[DFT-r2SCAN] Hf3Cr2FeAu3Si6 [F222]: mean bond length at the Cr site for 8-fold coordination = 2.623 Å
[DFT-r2SCAN] Ti2V10CrMo3 [Pmmm]: mean bond length at the Cr site for 8-fold coordination = 2.586 Å
[DFT-r2SCAN] Ti2V10Cr3Mo [Pmmm]: mean bond length at the Cr site for 8-fold coordination = 2.576 Å